GaPd₂Al in Cmcm, #63
functional: r2SCAN
volume: 14.3 Å³/atom

Al₂CoSi in P6₃/mmc, #194
functional: HSE06
theoretical band gap: 0.00 eV

PdCo₃Ni₂ in P-6m2, #187, -1% (11-20) biaxial strain
functional: HISS
remark: doubtful: the cell isn't fully relaxed
volume: 13.1 Å³/atom

Mg₅CaP₄ in P-3m1, #164, +2.4% (0001) biaxial strain
functional: HSE06
remark: without LO-TO splitting
highest zone-center phonon: 355 cm-1

SnSiC in Cm, #8, in the unit cell of GeSiC
functional: r²SCAN+SOC
density of states within about 0.2 eV of the Fermi level: 0.186 states/eV per atom

Zn₂AgPd in Fm-3m, #225
functional: HSE06
lowest optical phonon at the zone centre (negative if imaginary): 112.9 cm⁻¹

ZnCdMgTe₃ in P1, #1
functional: HSE06
theoretical band gap: 2.37 eV

VWTiRu in F-43m
functional: PBEsol
remark: without LO-TO splitting
highest zone-center phonon: 303 cm-1

InSn₂Au in I4/mmm, #139
functional: r²SCAN+D3(BJ)-ATM
remark: doubtful
mean Fermi velocity: 11.70 10⁵ m/s

Ga₅InP₃Sb₃ in P3m1, #156
functional: PBEsol
remark: without LO-TO splitting
highest zone-center phonon: 348 cm-1

IrPtTiMg in F-43m, #216
functional: SOGGA11
theoretical band gap: 0.00 eV

Mo₃HfC₄ in Cmmm, #65, in the unit cell of HfTa₃C₄
functional: r2SCAN
density of states within about 0.2 eV of the Fermi level: 0.567 states/eV per atom

Ge₂Te₂SSe in Cm, #8
functional: r²SCAN+D3(BJ)
formation energy: -0.15 eV/atom

Ba₂NaKBr₆ in R3, #146, +1.5% biaxial strain in (0001), no Poisson relaxation
functional: HSE06
theoretical smallest direct gap: 5.612 eV

CaCo2Ge2 in I4/mmm, on the lattice of BaCo2Ge2
functional: HSE06
lowest optical phonon at the zone centre (negative if imaginary): 84.34 cm⁻¹

V₂TaN₃ in P31m, #157
functional: PBEsol
volume: 11.2 Å³/atom